{"compound": "orthorhombic Ni₃Pt₁₃Cu₂", "space_group": "#65", "method": "DFT-r2SCAN", "modulus of rigidity [GPa]": 86, "modulus of elasticity [GPa]": 230}
{"compound": "tetragonal Mo₂NiRu", "space_group": "#139", "system": "neutral nickel vacancy (VNi), Ni-rich", "method": "DFT-r2SCAN", "formation energy E_f [eV]": 2.96}
{"compound": "tetragonal Ti₄O₅", "space_group": "#87", "method": "DFT-r2SCAN", "net magnetization [Bohr magnetons per atom]": 0.00}
{"compound": "rhombohedral YBi₃O₆", "space_group": "#146", "method": "SCAN", "net magnetization [Bohr magnetons per atom]": 0.00}
{"compound": "tetragonal magnesium orthogermanate", "space_group": "#91", "system": "neutral oxygen vacancy (VO)", "method": "r2SCANh", "change in total supercell magnetisation on introducing a vacancy [μB]": 0.00}
{"compound": "cubic CaDy₂O₄", "space_group": "#227", "method": "r2SCAN+rVV10", "vertical energy gap from the conduction band edge to the next band up [eV]": 0.08, "minimum energy spacing between the highest and second-highest valence bands near the band edge [eV]": 0.00, "smallest principal effective mass of holes [m₀]": 1.89, "hole effective mass in the heaviest direction [m₀]": 1.89, "abs(E_v↑ − E_v↓) [eV]": 0.00, "vertical energy spacing from the valence band edge to the next band below [eV]": 0.00}
{"compound": "rhombohedral In₈W₇Se₁₄S₈", "space_group": "#146", "method": "DFT-r2SCAN", "bulk modulus K [GPa]": 26}
{"compound": "Na3PtAu2Sn3", "space_group": "P-62m", "system": "(10-10) surface", "method": "DFT-r2SCAN", "electron work function [eV]": 3.15}
{"compound": "PrAg16Ga8Al7Se32", "space_group": "P1", "method": "HSEsol", "density ρ [g/cc]": 5.45, "energy relative to competing phases [meV/atom]": 22}
{"compound": "trigonal Li₂MgPd₂", "space_group": "#164", "method": "DFT-r2SCAN", "V/N [Å^3/atom]": 17.6}
{"compound": "tetragonal La₂Ti₃O₉", "space_group": "#140", "method": "DD-r2SCANH with spin-orbit coupling", "excess of the smallest direct bandgap over the fundamental bandgap at the DD-r2SCANH level [eV]": 0.00}
{"compound": "monoclinic Mo₂P₂O₇", "space_group": "#15", "method": "r2SCAN+U", "V/N [Å^3/atom]": 14.0}
{"compound": "monoclinic RaNiP₂O₇", "space_group": "#14", "method": "r2SCAN+U", "remark": "the magnetic order is undecided", "maximum magnetic moment on an individual atom [μB]": 1.72, "volume magnetization μ_0M [T]": 0.00, "magnetic energy difference ΔE = E_other − E_FM (lowest-energy other order) [meV per magnetic atom]": -1}
{"compound": "tetragonal YbRh₂Ge₂(103) surface", "space_group": "#129", "method": "DFT-PBEsol", "electron work function [eV]": 4.22}
{"compound": "hexagonal Cs₂Rb₁₁Ag₂P₅", "space_group": "#194", "method": "r2SCAN+rVV10", "density ρ [g/cc]": 3.52, "energy relative to competing phases [meV/atom]": -2, "crystal binding energy relative to isolated atoms [eV/atom]": 2.09}
{"compound": "tetragonal ordered Mg₀.₂Zn₀.₈O", "space_group": "#82", "method": "DFT-r2SCAN", "density ρ [g/cc]": 5.15, "energy relative to competing phases [meV/atom]": 31, "crystal binding energy relative to isolated atoms [eV/atom]": 4.05}
{"compound": "monoclinic ZnGa₂GeAsP₃", "space_group": "#8", "method": "an optimally tuned hybrid with spin-orbit coupling", "computed E_gap [eV]": 1.90}
{"compound": "BaLa4Al3Si7", "space_group": "P-6m2", "method": "DFT-r2SCAN", "enthalpy of formation [eV/atom]": -0.64}
{"compound": "orthorhombic TaW₃B₄", "space_group": "#44", "method": "RPBE", "remark": "−1.17 eV and −1.48 eV on other faces", "N adsorption energy (RPBE) [eV]": -0.83}
{"compound": "orthorhombic SnGe₂(015) surface", "space_group": "#74", "method": "DFT-r2SCAN", "E_surf [J m-2]": 0.79}
{"compound": "orthorhombic K₅SbSe₄", "space_group": "#36", "method": "HSE06+D3", "V/N [Å^3/atom]": 32.7}
{"compound": "Na2SeS", "space_group": "P-3m1", "method": "r2SCAN+rVV10", "net magnetization [Bohr magnetons per atom]": 0.00}
{"compound": "tetragonal HfNi₁₀ZnAl₈", "space_group": "#87", "method": "DFT-r2SCAN", "modulus of rigidity [GPa]": 73, "modulus of elasticity [GPa]": 193}
{"compound": "cubic Na₇AgTe₄", "space_group": "#215", "method": "r2SCAN+rVV10", "bulk modulus K [GPa]": 25}
{"compound": "ZrMo2C2", "space_group": "R-3m", "system": "(0001) surface, sites: 2", "method": "RPA, on RPBE's structures", "ΔE_ads of CO at the RPA level [eV]": -1.72}
{"compound": "orthorhombic Sc₃ON₂(001) surface", "space_group": "#71", "method": "DFT-r2SCAN", "E_surf [J m-2]": 1.39}
{"compound": "Pb3In2Te3I2", "space_group": "Cmcm", "method": "DFT-r2SCAN", "enthalpy of formation [eV/atom]": -0.39}
{"compound": "orthorhombic MnPt₅", "space_group": "#65", "method": "DFT-r2SCAN", "enthalpy of formation [eV/atom]": -0.36}
{"compound": "triclinic PbSc₃Ti₄NbO₁₆", "space_group": "#2", "method": "DFT-r2SCAN", "V/N [Å^3/atom]": 13.1}
{"compound": "rhombohedral CuZn₇Be₇InS₁₆", "space_group": "#160", "method": "DFT-r2SCAN", "bulk modulus K [GPa]": 83}
{"compound": "monoclinic CaSc₄In₂S₈", "space_group": "#6", "method": "r2SCAN+rVV10", "enthalpy of formation [eV/atom]": -1.88}
{"compound": "trigonal Hf₃Tl₂C₂", "space_group": "#164", "method": "DFT-r2SCAN", "weighted surface energy of the Wulff shape [J m-2]": 1.15, "percentage area of the main crystallographic form in the equilibrium habit [%]": 44, "equilibrium crystal shape (ECS) flatness": 2.02, "Wulff shape elongation": 1, "sphericity of the Wulff shape": 0.80, "5 nm particle formation energy [eV/atom]": -0.492}